crystal & symmetry & system & method & remark & workfunction [eV] & lab value \\
\hline
bcc In(001) slab & - & 11.2 Å film & LDA+SOC & - & 4.11 & In (phase not stated): work function 4.12 eV (polycrystal or average over low-index faces) \\
NbP(110) slab & I4_1md & 5.9 Å film & GGA-PBE & - & 3.80 & - \\
TiMoN2(11-20) slab & P-6m2 & 8.5 Å film & GGA-PBEsol & - & 4.10 & - \\
hcp Fe(0001) slab & - & 9.6 Å film & r2SCAN meta-GGA & doubtful & 5.23 & Fe (Im-3m): work function 4.31 eV (polycrystal) \\